Simulation summary

| formula | system | method | remark | result |
|---|---|---|---|---|
| Cl-covered Si(100)-p(2×1) with all dimers doubly occupied (one Cl per dimer Si) | surface Si atom (bonded to Cl and 2 Si, and to S of the adsorbate; 1.9 Å below the adsorbate-free surface's top heavy atom; one of 2 alike) beside adsorbed atomic S, adsorbate coverage of 0.85 per nm² | PBEsol ΔSCF on r²SCAN+rVV10 geometries | its lab check passed, but had no case like this; a bond of the surface opens | Si 2p3/2 XPS binding energy referred to the vacuum level of the surface before adsorption and calibrated to a single measured peak 106.18 eV; Si 2p3/2 CLS relative to the substrate component 1.17 eV |
| amorphous SiO2 with 2.1 OSiMe3 and 2.1 OH per nm² | surface Si atom (bonded to 4 O; 3.9 Å below the surface's top heavy atom) | PBEsol ΔSCF on r²SCAN+rVV10 geometries | its lab check passed, but had no case like this; one small patch, and a learned potential made the glass; the surface is metastable, as it has a lower form | Si 2p3/2 photoelectron peak position on a vacuum-referenced binding-energy scale calibrated with one experimental line 107.39 eV; Si 2p3/2 CLS relative to the substrate component -0.74 eV |